First-principles data

DFT (PBEsol) predicts that the TiW4(010) surface [No. 69] (d_slab = 6.7 Å) has a density of states within about 0.2 eV of the Fermi energy of 1.084 states/eV per atom.

DFT (PBE) gives the HfNbCN(11-20) surface [No. 160] (d_slab = 4.8 Å) (remark: doubtful) a density of states within about 0.2 eV of the Fermi energy of 0.461 states/eV per atom.

DFT (PBE) gives the PdZnAl(110) surface [No. 216] (d_slab = 4.1 Å) (remark: doubtful) a density of states within about 0.2 eV of the Fermi energy of 0.379 states/eV per atom.

DFT-LDA gives Au2Cu [No. 164] a density of states within about 0.2 eV of the Fermi energy of 0.279 states/eV per atom and an avg. Fermi velocity vF of 11.55 10⁵ m/s.

revPBE+D3(BJ) gives the (10-10) surface of GaSe [P63/mmc] (13.0 Å film) a density of states within about 0.2 eV of the Fermi energy of 0.357 states/eV per atom.

DFT (PBE) gives the (10-10) surface of Re2C [P63/mmc] (7.4 Å film) a density of states within about 0.2 eV of the Fermi energy of 0.597 states/eV per atom.

DFT (PBE) gives HfTa2Mo2C5 [No. 12] (remark: doubtful) a density of states within about 0.2 eV of the Fermi energy of 0.284 states/eV per atom.

DFT (PBEsol) gives AuSn3 [No. 123] (remark: doubtful) a density of states within about 0.2 eV of the Fermi energy of 0.527 states/eV per atom and an avg. Fermi velocity vF of 9.525 10⁵ m/s.

DFT (PBE) gives the (100) surface of YNi2B2C [I4/mmm] (7.1 Å film) a density of states within about 0.2 eV of the Fermi energy of 0.506 states/eV per atom.

DFT (PBE) gives the rock-salt HfC(110) surface (d_slab = 14.5 Å) a density of states within about 0.2 eV of the Fermi energy of 0.304 states/eV per atom.

PBE+D3(BJ) gives the InAlBi2(010) surface [No. 38] (d_slab = 12.1 Å) (remark: doubtful) a density of states within about 0.2 eV of the Fermi energy of 0.599 states/eV per atom.

r2SCAN meta-GGA gives a sheet of CuScAsCl [No. 160] (thickness of 2 layers) a density of states within about 0.2 eV of the Fermi energy of 0.464 states/eV per atom, a DOS spin polarization near EF of 41.51 % and a maximum local spin moment of 0.293 μB.

optB88-vdW predicts that Ta2PdSe6 [No. 12] has a density of states within about 0.2 eV of the Fermi energy of 0.144 states/eV per atom.

WC gives a (100) film of InBi (film thickness ~12 Å) (remark: doubtful) a density of states within about 0.2 eV of the Fermi energy of 0.538 states/eV per atom.

PW91 gives W [Im-3m] a density of states within about 0.2 eV of the Fermi energy of 0.457 states/eV per atom and an avg. Fermi velocity vF of 8.291 10⁵ m/s.

DFT (PBE) predicts that the FeCoNi(11-20) surface [No. 156] (d_slab = 6.0 Å) has a density of states within about 0.2 eV of the Fermi energy of 1.018 states/eV per atom, a DOS spin polarization near EF of -67.38 % and a maximum local spin moment of 2.814 μB.